DFT results

Within r2SCAN+rVV10, the tetragonal AsCuGa2Te2 (001) surface [I-4m2, No. 119] is found to have an ionization potential of 4.68 eV.
The (010) surface of CsGaS2-mC16 [C2/c] was studied in r2SCAN+rVV10, where its ionization potential equals 4.92 eV.
Within r2SCAN+rVV10, the monoclinic BaSe4Sn2Sr (100) surface [P2, No. 3] is found to have an ionization potential of 4.88 eV.
Within r2SCAN, the orthorhombic O4PtZn2 (101) surface [Imma, No. 74] is found to have an ionization potential of 4.49 eV.
Within r2SCAN, the cubic Al4GeO8 (100) surface [F-43m, No. 216] is found to have an ionization potential of 5.98 eV.
Within r2SCAN, the hexagonal Ba3O26Si4Ta6 (0001) surface [P-62m, No. 189] is found to have an ionization potential of 5.56 eV.
The (100) surface of Gd2W4O15 [P21/c] was studied in r2SCAN, where its ionization potential equals 7.98 eV.
Within r2SCAN+rVV10, the (0001) surface of MgGa2O4 [P-3m1] is found to have an ionization potential of 6.56 eV.
the orthorhombic O3Sr (100) surface [Aea2, No. 41] was studied in r2SCAN, where its ionization potential equals 4.31 eV.
the orthorhombic N4SnTiZn2 (010) surface [Pmn21, No. 31] was studied in r2SCAN, where its ionization potential equals 5.82 eV.
Within r2SCAN, the orthorhombic Ba3Cu2F3NaSe3 (012) surface [Pmmn, No. 59] is found to have an ionization potential of 3.40 eV.
the monoclinic AlLiSe2SiTe2 (100) surface [C2, No. 5] was studied in r2SCAN+rVV10, where its ionization potential equals 5.90 eV.
the orthorhombic BInMgO4 (210) surface [Pnma, No. 62] was studied in r2SCAN+rVV10, where its ionization potential equals 6.22 eV.
the hexagonal Al3InP4 (10-10) surface [P63mc, No. 186] was studied in r2SCAN, where its ionization potential equals 5.74 eV.
the trigonal Al3BC3 (11-20) surface [P-3c1, No. 165] was studied in r2SCAN, where its ionization potential equals 4.68 eV.
The (110) surface of Li3Zn2Be2Al3S10 [I-42d] was studied in r2SCAN, where its ionization potential equals 6.50 eV.